Formula  Symmetry  Method  Energy of mixing ΔE_mix (reference states: BN and BAs, both in space group F-43m) [meV per atom]
tetragonal B2AsN  P-4m2  RPA@r2SCAN  766.6